DFT results

With r2SCAN with half a core hole, we obtain for an O atom (neighbours Ga at 1.91 Å (which has 4 O), Ga at 1.97 Å (4 O), Ga at 2.09 Å (5 O), Zn at 2.25 Å (4 O); 2.0 Å from the defect) at an O vacancy (charge +2; the missing O was bonded to 2 Ga and 1 Zn; nearest metals Zn at 1.9 Å, Ga at 1.9 Å, Ga at 3.0 Å, Zn at 3.3 Å and Ga at 3.5 Å) in amorphous gallium zinc oxide with an atomic Ga:Zn ratio of 2:1 (remark: such values missed their lab check; a learned potential made the glass) an O K-edge XANES onset shift (same atom, with defect minus without) of -0.92 eV and an O K-edge absorption centroid shift relative to the same atom without the defect of -0.75 eV.
With LAK with a full core hole on r2SCAN geometries, we obtain for an O atom (neighbours Zn at 1.90 Å (which has 4 O), Zn at 2.02 Å (4 O), Zn at 2.04 Å (4 O), In at 2.07 Å (5 O); 2.38 Å from the defect) at an O vacancy (charge +2; the missing O was bonded to 2 In and 2 Zn; nearest metals Zn at 2.3 Å, Zn at 2.4 Å, In at 2.5 Å, In at 2.6 Å and Zn at 2.9 Å) in amorphous In-Zn oxide (In:Zn = 1:3) (remark: such values missed their lab check; a learned potential made the glass) an O K-edge XANES onset shift (same atom, with defect minus without) of -0.17 eV and an O K-edge absorption centroid shift relative to the same atom without the defect of 0.15 eV.
With r2SCAN with a full core hole, we obtain for an O atom (neighbours Ga at 1.83 Å (which has 4 O), Zn at 1.98 Å (5 O), Zn at 2.02 Å (4 O), In at 2.24 Å (6 O); 2.24 Å from the defect) at an O vacancy (charge +2; the missing O was bonded to 2 Ga and 2 Zn; nearest metals Ga at 2.1 Å, Zn at 2.2 Å, Zn at 2.3 Å, Ga at 2.4 Å and In at 3.4 Å) in amorphous InGaZnO4 (cooled at 3 K/ps) (remark: such values missed their lab check; a learned potential made the glass) an O K-edge XANES onset shift (same atom, with defect minus without) of -0.23 eV and an O K-edge absorption centroid shift relative to the same atom without the defect of -0.30 eV.
Calculations on an O atom (neighbours Zn at 2.10 Å (which has 5 O), In at 2.20 Å (5 O), In at 2.27 Å (5 O), In at 2.33 Å (6 O); 2.66 Å from the defect) at an O vacancy (charge +2; the missing O was bonded to 2 In and 2 Zn; nearest metals Zn at 2.5 Å, Zn at 2.5 Å, In at 2.5 Å, In at 3.0 Å and Zn at 3.1 Å) in amorphous In-Ga-Zn oxide (In:Ga:Zn = 2:1:3) with LAK with a full core hole on r2SCAN geometries (remark: such values missed their lab check; a learned potential made the glass) yield an O K-edge XANES onset shift (same atom, with defect minus without) of -0.61 eV and an O K-edge absorption centroid shift relative to the same atom without the defect of -0.49 eV.
With r2SCAN with a full core hole, we obtain for an O atom (neighbours Ga at 1.84 Å (which has 4 O), Zn at 1.90 Å (4 O), Zn at 1.91 Å (4 O); 3.25 Å from the defect) at an O vacancy (charge 0; the missing O was bonded to 2 In and 1 Ga; nearest metals In at 1.3 Å, In at 1.8 Å, Ga at 2.9 Å, Zn at 3.3 Å and Zn at 3.5 Å) in amorphous InGaZnO_x (In/Ga/Zn molar ratio 1/3/2) (remark: such values missed their lab check; a learned potential made the glass) an O K-edge XANES onset shift (same atom, with defect minus without) of -0.33 eV and an O K-edge absorption centroid shift relative to the same atom without the defect of 0.14 eV.
With r2SCAN with a full core hole, we obtain for an O atom (neighbours Zn at 2.07 Å (which has 3 O), Zn at 2.07 Å (4 O), Zn at 2.11 Å (5 O), Zn at 2.13 Å (5 O), Zn at 2.32 Å (5 O); 2.67 Å from the defect) at an O vacancy (charge 0; the missing O was bonded to 4 Zn; nearest metals Zn at 1.4 Å, Zn at 1.6 Å, Zn at 1.7 Å, Zn at 2.3 Å and Zn at 3.1 Å) in amorphous indium zinc oxide with an atomic In:Zn ratio of 1:2 (remark: such values missed their lab check; a learned potential made the glass) an O K-edge XANES onset shift (same atom, with defect minus without) of -0.28 eV and an O K-edge absorption centroid shift relative to the same atom without the defect of 0.02 eV.
Calculations on an O atom (neighbours Ga at 1.92 Å (which has 4 O), Ga at 1.99 Å (4 O), In at 2.10 Å (5 O), Zn at 2.32 Å (4 O); 3.8 Å from the defect) at an O vacancy (charge +2; the missing O was bonded to 2 Ga and 1 Zn; nearest metals Zn at 1.9 Å, Ga at 2.2 Å, Zn at 2.5 Å, Zn at 2.6 Å and Ga at 2.9 Å) in amorphous InGaZnO_x (In/Ga/Zn molar ratio 1/1/2) with r2SCAN with half a core hole (remark: such values missed their lab check; a learned potential made the glass; includes a lasting rearrangement of the glass) yield an O K-edge XANES onset shift (same atom, with defect minus without) of 0.38 eV and an O K-edge absorption centroid shift relative to the same atom without the defect of -0.73 eV.
With r2SCAN with half a core hole, we obtain for an O atom (neighbours Ga at 1.90 Å (which has 5 O), Ga at 2.01 Å (5 O), In at 2.17 Å (6 O), Ga at 2.19 Å (5 O); 2.4 Å from the defect) at an O vacancy (charge +2; the missing O was bonded to 1 In and 2 Ga; nearest metals In at 2.1 Å, Ga at 2.3 Å, Ga at 2.5 Å, Ga at 2.6 Å and Ga at 3.5 Å) in amorphous InGaZnO_x (In/Ga/Zn molar ratio 2/3/1) (remark: such values missed their lab check; a learned potential made the glass) an O K-edge XANES onset shift (same atom, with defect minus without) of -0.50 eV and an O K-edge absorption centroid shift relative to the same atom without the defect of 0.06 eV.
With r2SCAN with a full core hole, we obtain for a hydroxyl's O at interstitial H (charge +1) in amorphous InGaZnO_x (In/Ga/Zn molar ratio 5/1/6) (remark: such values missed their lab check; a learned potential made the glass; some sites aren't minima in HSE06; some sites include a lasting rearrangement of the glass) an O K-edge XAS onset shift vs. the same atom without the defect (mean of the 11 sites with 2 In and 1 Zn nearest neighbors) of 1.86 eV, a ΔE_onset(O K-edge), defect minus pristine at the same atom, mean of 7 sites bonded to 3 In of 2.00 eV, an O K-edge XAS onset shift vs. the same atom without the defect (mean of the 8 sites with 1 In and 2 Zn nearest neighbors) of 1.85 eV, a mean O K-edge XAS centroid shift over 30 sites, relative to the same atom in the defect-free structure of 0.94 eV, a defect-induced shift of the O K-edge XAS centroid for the same atom (lowest of 30 sites) of 0.62 eV and a shift in the center of gravity of the O K-edge absorption spectrum relative to the same atom in the defect-free structure, highest value among 30 sites of 1.57 eV.
With LAK with a full core hole on r2SCAN geometries, we obtain for the O atom (of those within 4 Å) whose 1s level changes most at an O vacancy (charge +2) in amorphous indium gallium oxide with an atomic In:Ga ratio of 2:1 (remark: such values missed their lab check; a learned potential made the glass; some sites aren't minima in HSE06; some sites include a lasting rearrangement of the glass) a ΔE_onset(O K-edge), defect minus pristine at the same atom, mean of 5 sites bonded to 3 In of -0.41 eV, an O K-edge XAS onset shift vs. the same atom without the defect (mean of the 6 sites with 3 In and 1 Ga nearest neighbors) of 0.04 eV, an O K-edge XAS onset shift vs. the same atom without the defect (mean of the 4 sites with 1 In and 2 Ga nearest neighbors) of 0.13 eV, a mean O K-edge XAS centroid shift over 35 sites, relative to the same atom in the defect-free structure of -0.14 eV, a defect-induced shift of the O K-edge XAS centroid for the same atom (lowest of 35 sites) of -0.96 eV and a shift in the center of gravity of the O K-edge absorption spectrum relative to the same atom in the defect-free structure, highest value among 35 sites of 0.40 eV.
With LAK with a full core hole on r2SCAN geometries, we obtain for an O atom (neighbours Ga at 1.81 Å (which has 4 O), Ga at 1.82 Å (4 O), Ga at 1.92 Å (3 O); 3.01 Å from the defect) at an O vacancy (charge 0; the missing O was bonded to 3 Ga; nearest metals Ga at 1.6 Å, Ga at 1.6 Å, Ga at 2.7 Å, Ga at 3.1 Å and Ga at 3.6 Å) in amorphous-phase Ga2O3 (remark: such values missed their lab check; a learned potential made the glass) an O K-edge XANES onset shift (same atom, with defect minus without) of -0.45 eV and an O K-edge absorption centroid shift relative to the same atom without the defect of 0.13 eV.
With r2SCAN with a full core hole, we obtain for an O atom (neighbours Ga at 1.94 Å (which has 4 O), In at 2.22 Å (5 O), In at 2.22 Å (5 O), In at 2.30 Å (6 O); 1.67 Å from the defect) at an O vacancy (charge +2; the missing O was bonded to 2 In, 1 Ga and 1 Zn; nearest metals In at 2.0 Å, Ga at 2.1 Å, In at 2.6 Å, Zn at 2.8 Å and Zn at 3.2 Å) in amorphous InGaZnO_x (In/Ga/Zn molar ratio 3/1/2) (remark: such values missed their lab check; a learned potential made the glass; includes a lasting rearrangement of the glass) an O K-edge XANES onset shift (same atom, with defect minus without) of 0.33 eV and an O K-edge absorption centroid shift relative to the same atom without the defect of -0.48 eV.
Calculations on an O atom (neighbours Zn at 2.07 Å (which has 4 O), In at 2.10 Å (5 O), In at 2.27 Å (4 O), In at 2.29 Å (6 O); 1.7 Å from the defect) at an O vacancy (charge +2; the missing O was bonded to 2 In and 2 Zn; nearest metals In at 2.0 Å, In at 2.2 Å, Zn at 2.6 Å, Zn at 2.9 Å and Zn at 3.1 Å) in amorphous In-Ga-Zn oxide (In:Ga:Zn = 3:1:1) with r2SCAN with a full core hole (remark: such values missed their lab check; a learned potential made the glass; includes a lasting rearrangement of the glass) yield an O K-edge XANES onset shift (same atom, with defect minus without) of -0.42 eV and an O K-edge absorption centroid shift relative to the same atom without the defect of -0.14 eV.
With LAK with a full core hole on r2SCAN geometries, we obtain for an O atom (of a hydroxyl; neighbours In at 2.21 Å (which has 5 O), In at 2.25 Å (6 O), In at 2.45 Å (6 O); H at 0.975 Å; 0.98 Å from the defect) at interstitial H (charge +1; as a hydroxyl; nearest metals In at 2.6 Å, In at 2.6 Å, In at 2.6 Å, In at 2.7 Å and Zn at 2.8 Å) in amorphous indium zinc oxide with an atomic In:Zn ratio of 2:1 (remark: such values missed their lab check; a learned potential made the glass; includes a lasting rearrangement of the glass) an O K-edge XANES onset shift (same atom, with defect minus without) of 2.12 eV and an O K-edge absorption centroid shift relative to the same atom without the defect of 0.69 eV.
Calculations on an O atom (of a hydroxyl; neighbours Ga at 1.87 Å (which has 4 O), Zn at 2.00 Å (4 O); H at 0.966 Å; 0.97 Å from the defect) at interstitial H (charge +1; as a hydroxyl; nearest metals Ga at 2.4 Å, Zn at 2.6 Å, Ga at 3.2 Å, Zn at 3.4 Å and Zn at 3.6 Å) in amorphous gallium zinc oxide with an atomic Ga:Zn ratio of 1:1 with r2SCAN with half a core hole (remark: such values missed their lab check; a learned potential made the glass; includes a lasting rearrangement of the glass) yield an O K-edge XANES onset shift (same atom, with defect minus without) of 2.48 eV and an O K-edge absorption centroid shift relative to the same atom without the defect of 1.40 eV.
With LAK with a full core hole on r2SCAN geometries, we obtain for an O atom (of a hydroxyl; neighbours Zn at 1.94 Å (which has 4 O), Zn at 2.08 Å (4 O), Zn at 2.12 Å (4 O); H at 0.967 Å; 0.97 Å from the defect) at interstitial H (charge +1; as a hydroxyl; nearest metals Zn at 2.4 Å, Zn at 2.6 Å, Zn at 2.6 Å, Zn at 2.6 Å and Zn at 2.7 Å) in amorphous gallium zinc oxide with an atomic Ga:Zn ratio of 1:5 (remark: such values missed their lab check; a learned potential made the glass) an O K-edge XANES onset shift (same atom, with defect minus without) of 1.78 eV and an O K-edge absorption centroid shift relative to the same atom without the defect of 0.86 eV.